DFT results

r2SCAN run on Ni-site Co at the (011) twin boundary in NiSi (MnP structure type), substituting on the most open Ni site, one solute atom per 0.66 nm² (remark: not checked against measurements) finished: E_seg relative to a substitutional site in bulk NiSi (negative if bound) = 0.18 eV
r2SCAN run on P atom replacing Si at the coincident-lattice interface between orthorhombic Pnma NiSi(010) and TaN(0001) of WC structure type with Ta termination, substituting for Si 2.8 Å from the interface plane, one solute atom per 1.42 nm², matched at 5:19 surface cells, rotated by 7.4°, TaN strained by 3.5% and -3% (remark: not checked against measurements; an idealized interface, with no sites tried inside the TaN) finished: E_seg relative to a substitutional site in bulk NiSi (negative if bound) = -0.29 eV